Calculated properties

Q: What does r²SCAN give for Fe₂Hf₃Nb [P4/mmm]?
A: The formation energy is -0.04 eV/atom.

Q: What does r²SCAN give for CeK₃O₉Pu₂ [Cm]?
A: The formation energy is -2.79 eV/atom.

Q: What does r2SCAN+rVV10 give for AsCa₄I₂Sb [P2/m]?
A: The formation energy is -1.55 eV/atom.

Q: What does r²SCAN give for GeNi₆Zn₂ [P-62m]?
A: The formation energy is -0.12 eV/atom.